Calculated properties

r2SCAN+rVV10 predicts that a B atom (bonded to 3 F, and to O of the surface) of intact adsorbed BF3 on pristine MgO (100) facet (coverage 0.71 per nm²) has a minimum bond distance r_min(B–F) of 1.38 angstrom, a maximum bond distance r_max(B–F) of 1.43 angstrom, a B(adsorbate)-O(surface) bond distance of 1.46 angstrom and a height relative to the topmost heavy atom of the surface before adsorption of 1.6 angstrom.